DFT results

[HSE06] Na4Mg2Zn2SbAs3 [No. 42]: avg. distance from Sb to its 8 NNs = 2.893 Å
[r2SCAN] Li4Mg2Cd2Bi3Sb [No. 42]: avg. distance from Sb to its 8 NNs = 2.903 Å